Calculated properties

[HSE06-D3(BJ) on r²SCAN+rVV10 geometries] 5L WS2 (AbA/CaC/AbA/CaC/AbA stacking), stacking order: bottom → top, anions: uppercase (remark: not checked against measurements): out-of-plane potential difference (top minus bottom, in vacuum) = 0.0 mV, 2D electric polarization along the upward surface normal = 0.000 pC/m